DFT results

With r2SCAN ΔSCF on r2SCAN+rVV10 geometries, we obtain for an N atom (bonded to 2 C and Ta; N-C 1.44 Å, N-Ta 2.06 Å) of intact adsorbed Ta(NMe2)5 on clean TiN(100) surface (coverage 0.86 per nm²) (remark: its lab check passed, but had no case like this) an initial-state N 1s chemical shift referenced to the substrate signal of -0.03 eV. Calculations on an isolated pair of neutral Ne and Hf atoms (lowest electronic state found, relative to the separate atoms) with scalar-relativistic MP2 (remark: not checked against measurements; lacks spin-orbit coupling, which matters here) yield an interatomic potential energy U(r) at r = 1.6 Å of 5.853 eV, an interatomic potential energy U(r) at r = 1.8 Å of 2.684 eV, an interatomic potential energy U(r) at r = 2 Å of 1.351 eV, an interatomic potential energy U(r) at r = 2.2 Å of 0.787 eV, an interatomic potential energy U(r) at r = 2.4 Å of 0.503 eV and an interatomic potential energy U(r) at r = 2.6 Å of 0.327 eV. With optB88-vdW//rev-vdW-DF2, we obtain for the elementary step AlF₃* + * → AlF₂* + F* on Al₃Ti(110) with Al termination (remark: this method puts whole depositions too far uphill) an energy of reaction with all species adsorbed separately of 0.55 eV. Calculations on layered hexagonal ZnO co-doped with 16.7 cat% Li and 16.7 cat% B, held flat (stress-free, one quasi-random Zn32Li8B8O48 cell) with r2SCAN+rVV10 (remark: not checked against measurements) yield an a of 3.277 Å and a unit-cell dimension along the c axis of 4.485 Å. Calculations on the reaction N-H* + SiH2Cl2 → N-SiH2Cl* + HCl (first ligand exchange) on AlN(101̄0), outermost Al atoms each bonded to one NH₂, outermost N atoms each bonded to one H (0.93 nm² cell) with transition-state theory on rev-vdW-DF2//r2SCAN+rVV10 (remark: r2SCAN+rVV10 missed its lab check on barriers; a barrierless path may exist; a higher saddle may lie on the way; the saddle may be that of another motion) yield a log10 k (s⁻¹) for barrier crossing from the adsorbed state, 300 °C of 3.4 and a log10 k (s⁻¹) for barrier crossing from the adsorbed state, 400 °C of 4.9. With PBEsol, we obtain for Pca2_1 HfO₂:(Y,Gd) with 3.12% Y and 3.12% Gd on the cation sublattice and 1.56% charge-compensating V_O on the O sublattice (stress-free, one quasi-random Hf30YGdO63 cell) (remark: not checked against measurements) a bulk modulus (Voigt–Reuss–Hill average) of 211 GPa and a Hill-averaged shear modulus of 103 GPa. Calculations on Mn single atom + V_S(top) in free-standing GaS monolayer with r2SCAN+rVV10 (remark: this method missed its lab check) yield a binding energy at the most stable site, relative to the free atom (positive = bound) of 2.89 eV, a transition-state energy for penetration relative to the free atom of -0.35 eV, a relative energy of the deepest site (zero: Mn atom in its bulk) of 0.57 eV, an energy relative to bulk Mn at the transition state for passing through of 3.11 eV, an energy change from an adatom on the pristine sheet to the most stable site of -2.60 eV and an energy relative to an adatom on the pristine sheet at the transition state for passing through of -0.06 eV. Calculations on LiPdIn2 (Fm-3m) with r²SCAN (remark: not checked against measurements) yield an In p-state weight in the summed PDOS at EF of 56 % and an In-d fraction of the projected DOS at the Fermi energy of 1 %. With r2SCAN-D4//ωB97X-D3(BJ), we obtain for the gas-phase dissociative electron attachment e⁻ + Mo(EtCp)(CO) → Mo(CO) + EtCp⁻ (remark: not checked against measurements) a thermochemical reaction threshold ΔE(0 K) of 2.25 eV. Calculations on an m-ZrO₂ (1̄11) slab in vacuum (P21/c, 5 cation layers) (with 4 × (O replaced by 2 F) on each face per 44 Å² cell) with r2SCAN+rVV10 (remark: not checked against measurements; the k-mesh can miss a band edge) yield an electron affinity (EA) based on the bulk conduction band edge, averaged over the top and bottom surfaces of 5.62 eV. Calculations on Pd migration by the vacancy mechanism in Al3Sc (Pm-3m) (on Al's site, paired with a vacancy of Al) with r²SCAN (remark: this method missed its lab check) yield an activation energy for diffusion with a frozen-in vacancy concentration of 1.40 eV. With rev-vdW-DF2, we obtain for CH2CCH2 adsorbed on Ru(0001) a ΔE_ZPE,ads of 0.02 eV, a total net Bader charge summed over the adsorbate atoms of -0.49 e, a work function shift on adsorption at 1 adsorbate per 1.02 nm² of -0.43 eV and an upper end of the adsorbate's harmonic vibrational spectrum of 3021 1/cm. Calculations on GeCl4 adsorbed on amorphous SiO2 with 4.1 OH per nm² (coverage 0.69 per nm², intact) with HSE06-D3//r2SCAN+rVV10 (remark: the same calculation in r2SCAN+rVV10 missed its lab check; one small patch, and a learned potential made the glass; the surface is metastable, as it has a lower form) yield an adsorption energy (negative if bound) of -0.80 eV. Calculations on an excess Mo atom in non-crystalline Zr₂Al₂O₇ (charge +4, Fermi level at mid-gap, mean over cells' lowest sites) with HSE06 on r2SCAN geometries (remark: not checked against measurements; a learned potential made the glass) yield a solution energy relative to a free molybdenum atom of -5.07 eV. With LDA on r2SCAN+rVV10 geometries, we obtain for Sc_Al–O_N pair at the 180° (101̄0) domain wall in wurtzite AlN (the zigzag inversion boundary IDB*, charge +1, defect at (0.333, 0.667, 0) and (0.333, 0.667, -0.5) of the non-polar parent's cell, one defect per 93 Å² of wall, wall moving held flat) (remark: not checked against measurements) a total barrier to moving the same area of domain wall with no defect present of 2.976 eV. With PBE0-D3(BJ)/SMD//B3LYP-D4, we obtain for aqueous Si–O scission in a Si(OH)₃-OSi(OH)₃ cluster used to model SiO₂ (H2O as the attacking species, ethylenediamine as the promoter) (3 further explicit waters, etchant at 1 mol/L, associative path) (remark: this method missed its lab check) a Gibbs free energy of activation ΔG‡ at 25 °C for the greatest climb from the reactants or any previously reached minimum of 52.9 kJ/mol and a log10 of the reaction rate per bond in 1/s from the Eyring equation at 25 °C with 1 M etchant of 3.5. With DD-PBE0 on HSE06 geometries, we obtain for O on N's site next to a vacancy of Ga in wurtzite GaN (P63mc) (charge 0, spin 1, about Cs symmetry, nucleus: Ga with 4 N at 1.93 to 1.94 Å, 1.93 Å from the atom with the most spin, mean of 2 alike) (remark: the ground state is unsure) a ⁶⁹Ga quadrupole coupling constant of 7.82 MHz and a spin density integrated over the atom's Voronoi cell of -0.001 electrons. With LAK + Boltzmann transport with a constant mean free path, we obtain for inverse perovskite Ba₃PbO (Pm3̄m, #221) (r2SCAN structure) (remark: the same calculation in r2SCAN missed its lab check; without dispersion, so weakly bound layers or chains may lie too far apart; its Fermi surface is small, so slight doping could change this greatly; it has a gap, or nearly one, in some functional, so may be no metal; the mean Hall coefficient's sign depends on the scattering that is assumed; may not be converged) an apparent carrier density 1/(e·abs(⟨RH⟩)) at 295 K of 0.0153 ×10²² cm⁻³ and a carrier Hall mobility normalised to a mean free path of 1 nm at 295 K of 7.72 cm²/Vs. Calculations on a Ga atom (bonded to 4 O; 3.64 Å from the defect) at an O vacancy holding one H (charge +1; as H on metal; the missing O was bonded to 2 In and 2 Zn; nearest metals Zn at 1.7 Å, Zn at 2.0 Å, In at 2.1 Å, In at 3.0 Å and In at 3.5 Å) in amorphous InGaZnO₄ cooled from the melt at 270 K/ps with HSE06 on r2SCAN geometries (remark: such values missed their lab check; a learned potential made the glass) yield a ⁷¹Ga quadrupole coupling constant (C_Q) of 10.7 MHz. Calculations on the gas-phase reaction Ti(allyl)Cl3 → TiCl3 + allyl with a collision-limit estimate on r2SCAN-D4//PBE0-D3(BJ) (remark: not checked against measurements) yield a log10 of an upper bound on the high-pressure rate constant in s⁻¹ at 200 °C of -0.9, a log10 of an upper bound on the high-pressure rate constant in s⁻¹ at 300 °C of 2.5 and a log10 of an upper bound on the high-pressure rate constant in s⁻¹ at 400 °C of 4.9. With LAK + Landauer transport, we obtain for the Os-rich anti-phase boundary on the (2 1 0) plane with translation vector 1/2[1 1̄ 1] in OsAl (CsCl structure) (remark: the same calculation in r2SCAN missed its lab check on pure metals' clean boundaries) a Sharvin-corrected specific resistance of 1.91 fΩ m², an average probability of electron reflection of 71.6 % and a Landauer conductance per unit cross-sectional area of 0.3748 ×10¹⁵ S/m². Calculations on Mo(110) with adsorbed MoF with rev-vdW-DF2 (remark: this method missed its lab check) yield an E_f [reference phases: Mo(s), HF(g), H₂(g)] of -0.33 eV. With HSE06, we obtain for P replacing O (P_O) in m-HfO₂ (on the 4e site with 3 Hf + 1 O neighbours at a mean 2.19 Å, with the pure elements as reservoirs) (remark: an unsure finite-size correction; not checked against measurements) a formation energy in the +5 charge state with the Fermi level at the valence band maximum of -5.90 eV. Calculations on TiO₂:Al (rutile, 2 Al_Ti + 1 V_O in 16 f.u.) (lowest arrangement found, (110) film clamped to the lattice of IrO2, space group Cm, the ideal rutile cell's axes a ≤ b) with PBEsol on r2SCAN+rVV10 geometries (remark: this method missed its lab check; the rutile cell can't hold a distortion that may lower it; for one orientation of the dopants) yield an optical dielectric constant along the a axis of 6.36, an ε^∞_bb of 6.36 and a c-axis electronic dielectric constant of 6.87.